Simulation summary

Ti replacing Hf in a stack of amorphous HfO2 and amorphous SiO2 between TiN(001) electrodes, O excess 1.7 nm⁻² (11.4 Å from the electrode's outer plane at interface 1 (with the amorphous HfO2) and 0.8 Å from the boundary between the oxides, in the amorphous HfO2, at a site bonded to 6 O, 8.6×10¹³ per cm²) was studied in LAK (remark: one site in one model), where its number of Bader electrons that the electrode gains from the defect equals -0.53 and its Bader charge of the Ti atom equals 2.05 e.
B_i in a supercell of amorphous HfO2 between TiN(001) electrode slabs (1.3 Å from the electrode's outer plane at interface 1, 8.6×10¹³ per cm²) was studied in LAK (remark: one site in one model), where its number of Bader electrons that the electrode gains from the defect equals 0.70 and its Bader charge of the B atom equals 0.97 e.